wurtzite CdSe (P63mc) by r2SCAN+rVV10 → harmonic mean of the directional hole effective masses 0.262 mₑ; vs observed: hole mass 0.6 m_e
TiNiGe half-Heusler, at 12 gigapascals by r²SCAN → harmonic mean of the directional hole effective masses 0.787 mₑ
SiC (P3m1), at 5 GPa by GGA-PBE → harmonic mean of the directional hole effective masses 0.580 mₑ; vs observed: SiC (6H, P63mc) at ambient pressure: hole mass 1 m_e
trigonal K2Sb2Al2O7 (P-3m1, No. 164) by GGA-PBEsol → harmonic mean of the directional hole effective masses 2.949 mₑ
cristobalite-type BAsO4, at 2.5 gigapascals by mBJ (remark: doubtful) → harmonic mean of the directional hole effective masses 2.774 mₑ
β-SrCN2 (R-3m, No. 166) by mBJ → harmonic mean of the directional hole effective masses 1.066 mₑ
Cs2AgSbCl6 double perovskite by GGA-PBEsol → harmonic mean of the directional hole effective masses 0.368 mₑ
wurtzite CdS by PBE+D3 → harmonic mean of the directional hole effective masses 0.350 mₑ; vs observed: hole mass 0.8 m_e (300 K)
trigonal BaMg2As2 (P-3m1, No. 164), lattice fixed to that of BaMg2Sb2 by PBE+D3(BJ) → harmonic mean of the directional hole effective masses 0.205 mₑ
LiF (Fm-3m) by WC (remark: doubtful: the pseudopotential, basis or grid may have caused an error) → harmonic mean of the directional hole effective masses 2.509 mₑ
B1 BaTe, (001)-plane biaxial strain: +2% by r²SCAN → harmonic mean of the directional hole effective masses 0.445 mₑ, strain energy per atom 7.846 meV/atom, average in-plane normal stress (+ tensile, − compressive) 1.397 GPa
SrAlSiH (P3m1) by GLLB-SC → harmonic mean of the directional hole effective masses 0.951 mₑ